Computed values

Mo₂WMn₆Si₃ [C2/m, #12] | DFT-r2SCAN | E_f: -0.07 eV/atom
GaNbO4 [C2/m] | AM05 (remark: doubtful: it includes the strain energy of another functional's geometry) | E_f: -2.43 eV/atom
TaCo₂Al [Fm3̄m, #225] | DFT-r2SCAN | E_f: -0.51 eV/atom
SnAs [R3m, #160], two-dimensional crystal, 1 layer thick | rMS-RPBEl (remark: doubtful: it includes the strain energy of another functional's geometry) | E_f: -0.05 eV/atom
TiCoAs [Pnma] | DFT (LDA) (remark: doubtful: it includes the strain energy of another functional's geometry) | E_f: -0.88 eV/atom
Ni2CuAl4 [R-3m] | MACE-MPA-0 (machine-learned potential) | E_f: -0.49 eV/atom
YPt₅Al₂ [I4/mmm, #139] | MACE-MPA-0 (machine-learned potential) | E_f: -1.07 eV/atom
In₂Ga₅Sb₇ [Cm, #8] | DFT-PBEsol | E_f: -0.10 eV/atom
Pb₂SeTe [I4₁/amd, #141] | DFT (LDA) (remark: doubtful: it includes the strain energy of another functional's geometry) | E_f: -0.40 eV/atom
RuIr4Co3 [P4/mmm] | r2SCAN-L (remark: doubtful: it includes the strain energy of another functional's geometry) | E_f: 0.04 eV/atom
CdInGaSiAs4 [I-4] | rSCAN (remark: doubtful: it includes the strain energy of another functional's geometry) | E_f: -0.31 eV/atom
Ni6Au2Sn4BiSb [P1] | BLYP (remark: doubtful: it includes the strain energy of another functional's geometry) | E_f: 0.01 eV/atom
Si3CO8 [C2] | DFT-HSE06 | E_f: -2.39 eV/atom
NiAgCu₅ [R3m, #160] | MACE-MPA-0 (machine-learned potential) | E_f: 0.09 eV/atom
NiAgCu2 [R3m] | DFT (LDA) (remark: doubtful: it includes the strain energy of another functional's geometry) | E_f: 0.18 eV/atom
vacancy-ordered double perovskite Rb₂ZrCl₆ | DFT-HSE06 | E_f: -2.11 eV/atom
Co5Pd [P4/mmm] | DFT-r2SCAN (remark: doubtful: it includes the strain energy of another functional's geometry) | E_f: 0.03 eV/atom
Cs₂NbCl₄Br₂ [I4/mmm, #139] | TPSS (remark: doubtful: it includes the strain energy of another functional's geometry) | E_f: -1.58 eV/atom
CoPSe [Pca2₁, #29] | DFT (LDA) (remark: doubtful: it includes the strain energy of another functional's geometry) | E_f: -0.60 eV/atom
K2Ag2GeSe4 [Fddd] | SG4 (remark: doubtful: it includes the strain energy of another functional's geometry) | E_f: -0.57 eV/atom
CuSiAsS [R3m, #160] | DFT-HSE06 (remark: doubtful: it includes the strain energy of another functional's geometry) | E_f: -0.38 eV/atom
Ag7Cu2 [P-1] | DFT-HSE06 (remark: doubtful: it includes the strain energy of another functional's geometry) | E_f: 0.07 eV/atom
Pt2PdNi3 [P3m1] | DFT-HSE06 (remark: doubtful: it includes the strain energy of another functional's geometry) | E_f: -0.22 eV/atom
RuCo4Rh4 [Cm] | DFT-PBEsol | E_f: 0.09 eV/atom